Simulation summary

Formula  Symmetry  Method  Mass per unit volume [g/cm³]  Energy above the convex hull of competing phases [meV atom⁻¹]  Cohesive energy (E_coh) [eV atom⁻¹]  Total density of states (TDOS) at EF [per eV per atom]
CuKOF2  P4/mmm  r²SCAN  4.17  206  3.61  0.43